Formula & Case & Functional & Remark & Result \\
\hline
the 180° domain wall on (100) in polar orthorhombic (Pca21) ZrO2 & with the tetragonal pattern kept and the polar layers shifted by half a cell, at -1% biaxial strain across the polar axis & LDA on r2SCAN+rVV10 geometries & not checked against measurements & domain wall energy 362.3 mJ/m²; barrier for rigid one-step wall motion, O staying in its cation tetrahedron 13.4 mJ/m² \\
180° domain wall on the (10-10) plane in wurtzite Al0.574Zn0.213Hf0.213N & IDB* zigzag wall, one random alloy configuration, 216-site supercell & LDA on r2SCAN+rVV10 geometries & not checked against measurements & domain wall energy 197 mJ/m²; mean areal energy barrier for flat-wall motion over one step 269 mJ/m² \\